First-principles data

Crystal & Case & Theory & Remark & Result \\
\hline
Ge vacancy near the HfO$_{2}$/Ge(001) interface & 3.2 Å into the Ge from interface 1, upper (001) face of Ge against HfO$_{2}$, site bonded to 4 Ge, E$_{F}$ at the Ge VBM, vs. Ge & r2SCAN & one site in one model; includes a wider rearrangement of the stack; not checked against measurements & formation energy of the defect with charge q = 0 1.29 eV \\
N replacing O near the interface of an amorphous Al$_{2}$O$_{3}$ layer on amorphous InGaZnO$_{4}$ & 1.8 Å into the amorphous InGaZnO4 from interface 2, at a site bonded to 2 In + 2 Zn, Fermi level at the VBM of amorphous InGaZnO4, against N2 molecules and O2 molecules & r2SCAN & one site in one model; includes a wider rearrangement of the stack; not converged with the cell's size; not checked against measurements & formation energy of the defect with charge q = +2 3.60 eV \\
tmm adsorbed on Al/Ru-terminated RuAl(110) & tmm: trimethylenemethane & optB88-vdW//rev-vdW-DF2 & the same calculation in rev-vdW-DF2 missed its lab check & energy of formation from CH$_{4}$(g) and H$_{2}$(g) 2.81 eV \\
MoCl adsorbed on Si-terminated Mo3Si(110) precovered with 5.9 Si per nm² & 1.35 nm² cell & r²SCAN+rVV10//rev-vdW-DF2 & the same calculation in rev-vdW-DF2 missed its lab check on clean surfaces & ΔE$_{f}$ (vs. Mo(s), HCl(g), H$_{2}$(g)) -0.58 eV; ΔΔE_ads vs. clean surface (positive = weaker binding) 0.23 eV \\
SiH$_{3}$ adsorbate on the Si-terminated (011) surface of PtSi (axis setting b < a < c) precovered with 5.1 F atoms per nm² & surface cell area 1.58 nm² & r²SCAN+rVV10//rev-vdW-DF2 & the same calculation in rev-vdW-DF2 missed its lab check on clean surfaces & energy of formation from SiH$_{4}$(g) and H$_{2}$(g) -0.46 eV; ΔΔE_ads vs. clean surface (positive = weaker binding) 0.59 eV \\
Al(CH3)2 adsorbed on Al-terminated θ-CuAl2(001) precovered with 2.2 dmap per nm² & 1.83 nm² cell, dmap: 1-dimethylamino-2-propoxide & rev-vdW-DF2 & this method missed its lab check on clean surfaces; the surface itself rearranges & ΔE$_{f}$ (vs. Al(s), CH$_{4}$(g), H$_{2}$(g)) 0.87 eV \\
Ni(iPr-dad) adsorbed on Ni/Si-terminated NiSi(010) (axes b < a < c) & iPr-dad: 1,4-diisopropyl-1,4-diazabutadiene & optB88-vdW//rev-vdW-DF2 & the same calculation in rev-vdW-DF2 missed its lab check; the surface itself rearranges & formation energy referenced to solid Ni and gas-phase CH$_{4}$, NH$_{3}$ and H$_{2}$ 4.72 eV \\
C in place of Si close to the boundary between the SiO$_{2}$ film and the 4H-SiC(1$\bar{1}$00) substrate & 1.3 Å into the 4H-SiC from interface 2, at a site bonded to 3 C + 1 O, Fermi level at the VBM of 4H-SiC, against graphite and Si & HSE06 & one site in one model; includes a wider rearrangement of the stack; its rebonding leaves an atom further out short of a bond; not checked against measurements & formation energy of the defect with charge q = +2 5.95 eV \\
HCOO adsorbed on Mo(110) precovered with 10.7 CO per nm² & 1.12 nm² cell & rev-vdW-DF2 & this method missed its lab check on clean surfaces & formation energy taking H$_{2}$O(g), CH$_{4}$(g) and H$_{2}$(g) as reference states 0.88 eV; ΔΔE_ads vs. clean surface (positive = weaker binding) 1.03 eV \\
Zn replacing Hf near the interface of an amorphous HfO$_{2}$ layer on amorphous InGaZnO$_{4}$ & in a-HfO$_{2}$ at 1.3 Å from interface 2, site with 6 bonds to O, E$_{F}$ set at the a-InGaZnO$_{4}$ valence-band edge, against hcp Zn and hcp Hf phases & r2SCAN & one site in one model; includes a wider rearrangement of the stack; not checked against measurements & formation energy of the defect with charge q = +2 7.62 eV; formation energy of the defect with charge q = +1 8.27 eV; formation energy of the defect with charge q = 0 9.02 eV \\
chlorine interstitial (Cl_i) in a-In-Ga-Zn-O with In:Ga:Zn = 2:1:2 & at a site where it sits at charge -1 as a chloride ion, Cl bonded to Zn at 2.36 Å, Zn at 2.46 Å and In at 2.64 Å, E$_{F}$ at the CBM, referenced to ½Cl$_{2}$ & HISS & a learned potential made the glass; not checked against measurements; one site in one model & formation energy at charge -1 -0.76 eV \\
adsorbed Cu(cyclo-CCHCHCHCH) on the (111) facet of copper & - & rev-vdW-DF2 & this method missed its lab check; an adsorbate's ring lies on the surface, and has nearly left its metal & ΔE$_{f}$ (vs. Cu(s), CH$_{4}$(g), H$_{2}$(g)) 6.76 eV \\